DFT results

formula & symmetry & functional & result \\
\hline
Br9 Nb2 Rb5 S4 & #71 & r2SCAN+rVV10 & quadrupole coupling size (S) 31.1 MHz; highest NQR line (S) 15.7 MHz \\
Pd1 Zn2 Zr3 & #123 & r2SCAN & quadrupole coupling size (Zn) 1.10 MHz; highest NQR line (Zn) 0.321 MHz \\